{"compound": "cobalt (Co)", "space_group": "#225", "system": "(557) face, unreconstructed, vicinal to (111)", "measured": "Co (fcc, Fm-3m): work function = 5 eV", "method": "PBEsol", "remark": "not checked against measurements", "workfunction [eV]": 4.90}
{"compound": "β-Ga2O3", "space_group": "C2/m", "system": "In on Ga's site next to S on O's site, charge +1, spin 1/2, on the O site with 3 Ga at a mean 1.91 Å and the Ga site with 6 O at a mean 2.00 Å, about C1 symmetry, nucleus: In with 5 O at 2.06 to 2.18 Å and 1 S at 2.53 Å, part of the defect, 2.53 Å from the atom with the most spin", "method": "DD-PBE0 on HSE06 geometries", "remark": "this charge is never the stable one", "¹¹⁵In nuclear quadrupole coupling constant [MHz]": 116, "net spin within the atom's Voronoi cell [electrons]": 0.040}